Simulation summary

2H-InCuO$_{2}$ in P6$_{3}$/mmc; MACE-MPA-0 (machine-learned potential); formation energy: -1.28 eV/atom
Ta2Be in I4/mcm; SevenNet-0 (machine-learned potential); formation energy: -0.19 eV/atom
Li2NbAsO6 in R3; PBEsol; formation energy: -2.12 eV/atom
tantalum niobium sulfide TaNbS$_{5}$ in I4mm; r²SCAN; formation energy: -0.62 eV/atom